A neutral Zn vacancy (VZn) (site 2 of 6) in Zn$_2$SSe (space group P3m1) (36-atom supercell, elemental reference states) was studied in PBE, where its defect formation energy equals 3.88 eV.
Within r2SCAN, a neutral O vacancy in KBa4Sb3O (space group I4/mcm) (36-atom cell, from the pure elements) is found to have a defect formation energy of 5.78 eV.
A neutral Ti vacancy in TiZrN2 (space group R-3m) (28-atom cell, from the pure elements) was studied in PW91 (remark: doubtful: it includes the strain energy of another functional's geometry), where its defect formation energy equals 3.11 eV.
Within PBEsol, a neutral C interstitial (C$_{i}$) in Ta$_5$NbN$_6$ (tantalum niobium nitride) (space group Pm) (24-atom supercell, elemental reference states) is found to have a defect formation energy of 3.08 eV.
A neutral Au-on-Co antisite defect (AuCo) in AuCoAs$_2$ (gold cobalt arsenide) (space group P$\bar{3}$m1) (36-atom supercell, elemental reference states) was studied in PBE, where its defect formation energy equals 1.27 eV.
A neutral O vacancy (VO) (next to 3 In and 1 Mg) in MgInAlO$_4$ (magnesium indium aluminum oxide) (space group R3m) (28-atom supercell, elemental reference states) was studied in PBEsol, where its defect formation energy equals 4.70 eV.
A neutral C vacancy (VC) (site 1 of 7) in Si$_8$C$_7$Ge (space group Pm) (32-atom supercell, elemental reference states) was studied in optB88-vdW (remark: doubtful: it includes the strain energy of another functional's geometry), where its defect formation energy equals 2.71 eV.
A neutral Sn vacancy (next to 1 S and 5 Se) in Zr2Sn2S3Se5 (space group P1) (24-atom cell, from the pure elements) was studied in PET-MAD-S 1.6+D3(BJ) (machine-learned potential), where its defect formation energy equals 3.75 eV.
A neutral H interstitial (H$_{i}$) in α-Al (27-atom supercell, elemental reference states) was studied in AM05 (remark: doubtful: it includes the strain energy of another functional's geometry), where its defect formation energy equals 0.70 eV.
A neutral Co interstitial in WCoSi4 (space group P4/mmm) (24-atom cell, from the pure elements) was studied in PBEsol, where its defect formation energy equals -0.58 eV.
The neutral O vacancy (site 1 of 2) in AlInGa2O6 (space group R3, no. 146) (40-atom cell, from the pure elements) was studied in PBEsol, where its defect formation energy equals 4.14 eV.
Within PBE, a neutral Mg vacancy (VMg) (site 2 of 2) in Mg$_2$GeSiO$_6$ (space group R3) (40-atom supercell, elemental reference states) is found to have a defect formation energy of 8.33 eV.
Within PBE, a neutral Ge vacancy (VGe) (site 4 of 7) in Ge$_7$Si$_3$ (space group R3m) (Ge-rich case, periodic cell with 30 atoms) (remark: doubtful) is found to have a defect formation energy of 2.44 eV.
A neutral Tl-on-Ga antisite defect (TlGa) in a sheet of TlGaSSe (36-atom supercell, elemental reference states) was studied in PET-MAD-S 1.6 (machine-learned potential), where its defect formation energy equals -0.03 eV.
Within PBEsol, a neutral Al-on-Ga antisite defect (AlGa) (site 1 of 6) in Ga$_6$AlAs$_7$ (gallium aluminum arsenide) (space group Cm) (42-atom supercell, elemental reference states) is found to have a defect formation energy of -0.21 eV.
Within PET-OMat-S+D3(BJ) (machine-learned potential), a neutral Cd vacancy (VCd) (site 3 of 3) in Cd$_3$HgSe$_2$Te$_2$ (space group P3m1) (32-atom supercell, elemental reference states) is found to have a defect formation energy of 2.27 eV.
Within PBEsol, a neutral Si-on-C antisite defect (SiC) (site 4 of 5) in Hf$_2$Si$_3$C$_5$ (space group P3m1) (30-atom supercell, elemental reference states) is found to have a defect formation energy of 1.70 eV.
Within vdW-DF-C09, a neutral Zr vacancy (VZr) in HfZrO$_4$ (hafnium zirconium oxide) (space group Pc) (24-atom supercell, elemental reference states) (remark: doubtful: it includes the strain energy of another functional's geometry) is found to have a defect formation energy of 16.44 eV.
Within PET-OMat-S (machine-learned potential), a neutral Li interstitial (Li$_{i}$) in YSeH (space group P$\bar{6}$m2) (24-atom supercell, elemental reference states) is found to have a defect formation energy of 0.20 eV.
A neutral Sn interstitial in SnSi3Ge4 (space group I-42m) (32-atom cell, from the pure elements) was studied in PET-OMat-S (machine-learned potential), where its defect formation energy equals 3.37 eV.
A neutral Sn-on-Si antisite defect (SnSi) in SnGe$_3$Si$_2$N$_8$ (space group Imm2) (28-atom supercell, elemental reference states) was studied in MACE-MPA-0 (machine-learned potential), where its defect formation energy equals 3.11 eV.
Within PBE, a neutral F interstitial (F$_{i}$) in theta-Al$_2$O$_3$ (Al-rich case, periodic cell with 30 atoms) is found to have a defect formation energy of 1.12 eV.
Within PET-OMAD-S (machine-learned potential), a neutral He interstitial (He$_{i}$) in α-B (48-atom supercell, elemental reference states) is found to have a defect formation energy of 1.44 eV.
A neutral C vacancy in Ti2InC (space group P63/mmc) (32-atom cell, from the pure elements) was studied in PBEsol, where its defect formation energy equals 3.39 eV.
A neutral Ni vacancy (VNi) in NiCu$_2$ intermetallic (space group Immm) (Cu-rich case, periodic cell with 27 atoms) was studied in r2SCAN, where its defect formation energy equals 1.13 eV.
Within MACE-MPA-0 (machine-learned potential), a neutral Sc vacancy (site 2 of 3) in YSc3Al2N6 (space group P3m1) (48-atom cell, from the pure elements) is found to have a defect formation energy of 7.57 eV.
Within r2SCAN, a neutral H interstitial (H$_{i}$) in benitoite (BaTiSi$_3$O$_9$) (28-atom supercell, elemental reference states) is found to have a defect formation energy of 1.57 eV.
Within PBEsol, a neutral Bi interstitial in LaSc2BiO6 (space group R3) (30-atom cell, from the pure elements) is found to have a defect formation energy of 5.96 eV.
A neutral C interstitial (C$_{i}$) in ZrVN$_2$ (zirconium vanadium nitride) (space group P$\bar{3}$m1) (-4.5% biaxial strain in the (0001) plane of the ordered structure, 36-atom supercell, referenced to the pure elements) was studied in r²SCAN+SOC (remark: doubtful: it includes the strain energy of another functional's geometry), where its defect formation energy equals 4.91 eV.
Within r2SCAN, a neutral Pb vacancy in Li2MgPb (space group Fm-3m) (32-atom cell, from the pure elements) (remark: doubtful) is found to have a defect formation energy of 2.04 eV.
The neutral Sb self-interstitial (Sb$_{i}$) in Sb$_4$SeTe$_5$ (space group C2/m) (30-atom supercell, elemental reference states) was studied in PBE+D3(BJ), where its defect formation energy equals 2.32 eV.
A neutral Se vacancy in Mg2Zn2S3Se (space group P3m1) (32-atom cell, from the pure elements) was studied in PBEsol, where its defect formation energy equals 3.59 eV.